the reaction CH3* → CH2* + H* on Si-terminated Mo3Si(110) precovered with 7.4 CH3 per nm², 1.35 nm² cell / harmonic transition-state theory on rev-vdW-DF2 (remark: this method missed its lab check on clean surfaces' barriers; the layer has a lower arrangement that the search missed; the barrier may be too high, as the path starts above the reactants' lowest state) / decadic logarithm of the forward rate coefficient in s⁻¹ at 200 °C 3.3 / decadic logarithm of the forward rate coefficient in s⁻¹ at 300 °C 5.0 / decadic logarithm of the forward rate coefficient in s⁻¹ at 400 °C 6.2
ordered Ga₀.₂₅Al₀.₇₅P (P4̄3m), C_P defect, ordered alloy / HSE06 + a hydrogenic model with r2SCAN's band mass (remark: not checked against measurements) / (0/-1) charge transition level above the VBM 0.12 eV / (0/-1) charge transition level below the CBM 2.19 eV
a (001) superlattice of rock-salt MgO and ZnO, 1 and 1 cation planes in turn, stress-free, space group P4/mmm / DD-PBE0 on r2SCAN+rVV10 geometries (remark: not checked against measurements) / computed band gap 4.14 eV
bare wurtzite ZnO(10-10), N atom (in C6H14N; bonded to 2 C, and to 2 Zn of the surface) of the adsorbed product of the step SiH3* → SiH2* + H* (earlier: SiH3(NiPr2) dissociates at its bond to NiPr2), coverage 0.75 per nm² / r2SCAN ΔSCF on r2SCAN+rVV10 geometries (remark: not checked against measurements; the product may have lower forms) / N 1s core-level shift with respect to gaseous SiH₃(NiPr₂) (its N bound to 2 C and Si) -1.06 eV / N 1s initial-state shift with respect to N bound to 2 C and Si in the gas-phase SiH₃(NiPr₂) molecule 0.75 eV / ΔEFS for N 1s relative to N bonded to 2 C and Si in gaseous SiH₃(NiPr₂) -1.81 eV
bixbyite In2O3 (Ia-3), C on O's site next to interstitial H, net spin 1 μB at charge +2 and 0 μB at charge +1 / r2SCAN (remark: it has rearranged away from the named sites; one charge is never the lowest (negative U); this method missed its lab check) / (+2/+1) charge transition level above the VBM 1.45 eV / (+2/+1) charge transition level below the CBM 0.22 eV
dimerized Ge(100)-(2×1) with one terminal Ge-H bond per dimer atom, etch step (*Ge)2(*GeH)GeCl + HCl(g) → (*Ge)(*GeH)GeCl2 + *GeH (HCl breaking the Ge-Ge back bond), 1.28 nm² supercell / HSE06-D3(BJ)//r2SCAN+rVV10 (remark: its k-points omit Γ, so the gap may be too wide) / computed gap between the highest occupied and lowest unoccupied levels of the thin slab before reaction, including surface states 1.76 eV / highest occupied orbital energy of the initial slab on the absolute vacuum scale -5.42 eV / slab LUMO energy vs. vacuum before the reaction step -3.66 eV / computed Eg of the thin slab at the TS, surface states included 1.70 eV / computed Eg of the thin slab with adsorbed products, surface states included 1.76 eV
γ-InSe (R3m) with 6.25 at.% of the In sublattice occupied by Cd (1.1×10^21 cm^-3), bulk layered host, neutral dopants in periodic supercell geometry at the site neighboring 3 Se and 1 In (bottom half of the layer in z), lattice held at undoped r2SCAN+rVV10 values, site sym. 3m, w/o SOC / TASK on r2SCAN+rVV10 geometries (remark: not checked against measurements; another form is close in energy, and other methods may prefer it) / εv − εF for the undoped host with a jellium background at matched hole concentration 0.481 eV
TiAlN₂ (I4₁/amd), sulfur diffusing interstitially, ground state S_N with the N atom pushed out, fast direction lying in (001), p(S₂) = 1 bar, infinite dilution, compound formation suppressed / r2SCAN + harmonic transition-state theory (remark: not checked against measurements; the small cell strains the interstitial, raising its energy; the small cell strains the saddle, raising its energy; one saddle of the network is mostly a move of host atoms, with an assumed prefactor; a lower path may have been missed) / log10 permeability in atoms/(m·s) at 100 °C -107.9 / log10 permeability in atoms/(m·s) at 400 °C -52.3 / log10 permeability in atoms/(m·s) at 800 °C -26.3
(Na, Y)-codoped w-ZnO with Na on 16.7% and Y on 16.7% of cation sites, zero external stress, single Zn₃₂Na₈Y₈O₄₈ SQS cell, concerted ferroelectric switching via layered hexagonal geometry / PBEsol (remark: not checked against measurements) / ferroelectric switching barrier 44.9 meV per formula unit / energy difference between the reversed and initial states at fixed dopant positions -8.1 meV per formula unit / Ps along c (ΔP/2) 65.4 μC/cm²
amorphous InGaO_x (In/Ga = 3/1), In atom (bonded to 4 O at 2.00 to 2.22 Å), quenched sample no. 7, free of defects / r2SCAN with semicore states (remark: such values missed their lab check, which had only other elements; a learned potential made the glass) / nuclear quadrupole interaction constant C_Q(¹¹⁵In) -441 MHz
thermal ALD of Mo on Mo(111) from MoO2I2, then H2O, doses: 10 Pa for 2 s then 100 Pa for 10 s, with 5 s purges / a mean-field microkinetic model on rev-vdW-DF2 (worse than guessing on published processes) (remark: this model missed its lab check; a real surface may go on oxidising; saturation is unsure, as dense layers rebuild the surface; no growth of Mo, with solid MoO2 favoured; that may be false, as this functional puts deposition too far uphill; the precursor alone deposits more if its residues can form a compound) / net Mo GPC at 300 °C 0.00 atoms/nm² / net Mo GPC at 400 °C 0.00 atoms/nm²
CuAl₂ (I4/mcm), C16 structure, (110)[11̄1] shear, all other stress components relaxed / PBEsol / true stress in shear at 18.8% strain 6.85 GPa / true stress in shear at 21% strain 6.65 GPa / true stress in shear at 24.5% strain 6.68 GPa / true stress in shear at 28% strain 6.71 GPa / true stress in shear at 31.5% strain 6.47 GPa
bare zinc-blende ZnS(110), Si atom (bonded to N and 3 C) of intact adsorbed SiMe3(NMe2), surface coverage 0.82 nm⁻² / r2SCAN+rVV10 / silicon–nitrogen bond length 1.82 Å / Si-C bond length (min) 1.86 Å / maximum Si–C bond length 1.87 Å / height along the surface normal, measured from the adsorbate-free slab's topmost heavy atom 3.3 Å
SiHCl₃* → SiHCl₂* + Cl* over Si-terminated CoSi₂(111) in the presence of 3.6 CO per nm², 1.12 nm² surface supercell / harmonic transition-state theory on optB88-vdW//rev-vdW-DF2 (remark: the same calculation in rev-vdW-DF2 missed its lab check on clean surfaces' barriers) / decadic logarithm of the forward rate coefficient in s⁻¹ at 200 °C -0.5 / decadic logarithm of the forward rate coefficient in s⁻¹ at 300 °C 1.8 / decadic logarithm of the forward rate coefficient in s⁻¹ at 400 °C 3.4 / log10 of the site-normalized backward rate constant in s⁻¹ at unit coverages, 300 °C -0.6 / log10 of the reactive sticking coefficient at 300 °C, neglecting site blocking by the layer -9.1
isolated molybdenum adatom on the (111) surface of platinum subjected to 3% tensile biaxial strain / PBEsol / ΔEex (exchange with a surface atom) -1.208 eV
monoclinic HfO2 (P21/c), Si on Hf's site next to interstitial H, net spin 0 μB at charge +1 and 1 μB at charge 0 / r2SCAN (remark: one charge is never the lowest (negative U); the host also self-traps holes; such energies were too low in their lab check) / Eem for hole capture at q = 0 (vertical, if radiative) 0.92 eV
Si₃Ge (P-4m2) with a substitutional Bi concentration of 3.8×10²⁰/cm³ (3.12% of Ge lattice sites), ordered alloy phase, periodic dopants in the neutral charge state, undoped r2SCAN lattice vectors, spin-orbit effects omitted / HSE06 on r2SCAN geometries (remark: this method missed its lab check; the Fermi level is uncertain; the sampled k-points may miss some valleys) / Fermi energy EF above the valence-band maximum (VBM) 1.096 eV
molybdenite (MoS₂) (P6₃/mmc), O_S–Ti_Mo pair, 2H polytype, at the measured lattice, charge -2, Cs symmetry, local vibrational mode: the 3rd highest of 3, mostly of atoms other than the defect's O, in a phonon gap / RPBE (remark: its lab check passed, but had no case like this) / harmonic vibrational wavenumber 254 cm^-1
diamond cubic Si (Fd3̄m), Bi_Si–Sb_Si pair, overall spin moment 1 μB when the defect charge is +1, 0 μB when it is 0 / HISS (remark: it has rearranged away from the named sites; the pair isn't bound at some charges; such values missed their lab check) / relaxation energy in charge state +1, from the equilibrium geometry of charge state 0 0.48 eV
tetragonal rutile SnO₂, Zn_Sn defect, charge 0, spin 1, about C2v symmetry, nucleus: O with 2 Sn at 2.14 to 2.16 Å and 1 Zn at 2.32 Å, with the most spin, mean of 2 alike / HSE06 (remark: a lower, rearranged state exists) / net p-electron spin within the atom's projector augmented-wave sphere 0.728 electrons
amorphous InGaO_x (In/Ga = 2/1), Ga atom (bonded to 4 O; 3.03 Å from the defect) at interstitial H (charge -1; as a hydroxyl; nearest metals Ga at 2.3 Å, Ga at 2.4 Å, In at 2.6 Å, In at 2.8 Å and Ga at 3.0 Å) / r2SCAN (remark: not checked against measurements; a learned potential made the glass; it may ionize in a larger cell; metals trap two of the electrons, and in HSE06 such forms are almost never as stable as charge +1; includes a lasting rearrangement of the glass; without the cell's charged background, about 0.2 eV higher per unit of positive charge; with the core hole its sign may differ) / initial-state contribution to the Ga 1s binding energy shift from the average over Ga atoms in the defect-free film 0.18 eV / initial-state Ga 1s core-level binding energy shift relative to the same atom in the defect-free structure 0.12 eV
amorphous Si2N2O with 1.7 NH2, 3.4 OH and 3.4 NH per nm², Cl atom (bonded to Hf; one of 4 alike) of intact adsorbed HfCl4, coverage 0.85 per nm² / r2SCAN ΔSCF on r2SCAN+rVV10 geometries (remark: its lab check passed, but had no case like this; one small patch, and a learned potential made the glass; the surface is metastable, as it has a lower form) / binding energy Eb of the chlorine 2p3/2 level with respect to the vacuum level of the surface without adsorbates (calibrated to one measured line) 203.63 eV
the aqueous cleavage of the In-P bond of In(OH)2(H2O)-PH2 (a cluster model of InP) by HF, 2 further explicit waters, etchant at 1 mol/L, a path on which the metal first binds the new group / DLPNO-CCSD(T)/CBS//B3LYP-D4 plus ωB97M-V/SMD solvation (remark: this method missed its lab check; includes the metal's uptake of water; the metal may hold too few waters) / ΔG of the product complex vs. separated reactants (25 °C) 6.8 kJ/mol
gaseous In(NH3), name: ammineindium / binary-encounter-Bethe (BEB) theory on G0W0 levels//ωB97X-D3(BJ) (remark: not checked against measurements) / electron collisional ionisation rate coefficient in a Maxwellian plasma with kT_e = 2 eV 4.9e-15 m³/s / electron collisional ionisation rate coefficient in a Maxwellian plasma with kT_e = 3 eV 1.5e-14 m³/s / electron collisional ionisation rate coefficient in a Maxwellian plasma with kT_e = 5 eV 4.1e-14 m³/s / electron collisional ionisation rate coefficient in a Maxwellian plasma with kT_e = 10 eV 1.1e-13 m³/s
α-cristobalite SiO₂(101) surface with 4.9 single silanol groups per nm², band of the antisymmetric Ir-C stretch of CH bonded to two C and Ir (mixed with the skeletal bend at CH bonded to two C and Ir; rock of CH2 bonded to two C; the higher in wavenumber of 2 such; 2 modes per cell) at the reacting site after the step O-H* + Ir(EtCp)(cod) → O-Ir(cod)* + EtCpH (cod = 1,5-cyclooctadiene), 1.6 nm² supercell / PBEsol (remark: not checked against measurements; another conformer than in r2SCAN+rVV10; the product may have lower forms; rough, from few k-points) / absolute IR intensity A per cell (E ∥ surface, both directions summed) 11 km/mol
gas-phase dissociative electron attachment e⁻ + Se(NH2)(NHtBu) → Se(NH2)⁻ + NHtBu / ωB97M-V//ωB97X-D3(BJ) (remark: not checked against measurements) / thermochemical threshold at 0 K 0.84 eV
(0001) surface of fluorinated α-Al₂O₃, 15.3 F atoms/nm², reaction Al* + 3 F* + 2 CH3SH(g) → Al vacancy + AlF(SCH3)2(g) + 2 HF(g) at a top Al atom (originally bonded to 3 O and 3 F), surface unit cell of 1.37 nm² / HSE06-D3(BJ)//r2SCAN+rVV10 (remark: r2SCAN+rVV10 missed its lab check on which materials etch) / overall ΔE per removed atom 5.90 eV
aqueous conversion of [Hg(SO4)2(H2O)4]²⁻ (octahedral, singlet, ligand bound by 2 sulfuryl O) to [Hg(SO4)2(H2O)3]²⁻ (square pyramidal, singlet, ligand bound by 2 sulfuryl O), balanced by liquid water; ligand, in any protonation state: sulfate / r2SCAN-D4/SMD//B3LYP-D4 with no outer waters (remark: not checked against measurements) / standard-state Gibbs free energy change (25 °C) -8.5 kJ/mol
gaseous Zn(CF3), name: (trifluoromethyl)zinc / G0W0@ωB97X-D3(BJ)//ωB97X-D3(BJ) (remark: not checked against measurements) / IE of occupied level 13, numbered from the top with degenerate levels merged 37.4 eV / IE of occupied level 14, numbered from the top with degenerate levels merged 39.9 eV
diamond (C), Mg_C–Hᵢ pair, charge 0, spin 1/2, about Cs symmetry, nucleus: C with 4 C at 1.50 to 1.55 Å, 2.33 Å from the atom with the most spin, mean of 2 alike / DD-PBE0 on HSE06 geometries / ¹³C isotropic hyperfine parameter a_iso 13.3 MHz / anisotropic ¹³C HFC A_aniso (A∥ = A_iso + 2A_aniso) 2.73 MHz / spin-up minus spin-down electron count in the atom's Voronoi cell 0.019 electrons
Pca2₁ Hf₀.₅Zr₀.₅O₂ with 3.12% Al on cation sites and 1.56% H on anion sites, stress-free cell, one SQS of composition Zr₁₆Hf₁₅AlO₆₃H, uniform +P to -P reversal, polar ↔ spacer layers / r2SCAN+rVV10 / mean anion shift relative to the cation sublattice 0.549 Å / average dynamical charge per anion along the switching path -1.95 e
amorphous InZnO_x (In/Zn = 2/1), In atom (bonded to 5 O; 3.84 Å from the defect) at an O vacancy holding one H (charge -1; as H on metal; the missing O was bonded to 3 In; nearest metals In at 1.8 Å, In at 2.0 Å, In at 3.0 Å, In at 3.5 Å and Zn at 3.5 Å) / r2SCAN (remark: not checked against measurements; a learned potential made the glass; it may ionize in a larger cell; metals trap two of the electrons, and in HSE06 such forms are almost never as stable as charge +1; includes a lasting rearrangement of the glass; without the cell's charged background, about 0.2 eV higher per unit of positive charge; with the core hole its sign may differ) / initial-state contribution to the In 1s binding energy shift from the average over In atoms in the defect-free film 0.35 eV / initial-state In 1s core-level binding energy shift relative to the same atom in the defect-free structure 0.07 eV